Computed values

1. T-phase (P42/nmc) ZrO2 (001) film with 6 layers of metal ions and vacuum on both sides, hkl for a 3.6 × 3.6 × 5.2 Å cell, ε_biax = +3%, bare, symmetry enforced: r2SCAN+rVV10 (remark: not checked against measurements; keeps its phase only while its symmetry is held) surface stress along the cell's 5.24 Å edge (positive if tensile) 0.56 N/m, surface stress perpendicular to the cell's 5.24 Å edge (positive if tensile) 0.56 N/m, magnitude of the shear surface stress along the cell's 5.24 Å edge 5.95 N/m
2. free-standing Hf0.5Zr0.5O2 slab (parent phase: antipolar orthorhombic Pbca, orientation: (201), cation layers: 5), 10.0 x 5.2 x 5.1 Å reference cell for hkl, interleaved Hf and Zr planes, uncovered surfaces: r2SCAN+rVV10 (remark: not checked against measurements; it may have no barrier to the lower form; only metastable) surface stress along the cell's 5.24 Å edge (positive if tensile) -0.73 N/m, surface stress perpendicular to the cell's 5.24 Å edge (positive if tensile) 5.89 N/m, magnitude of the shear surface stress along the cell's 5.24 Å edge 0.06 N/m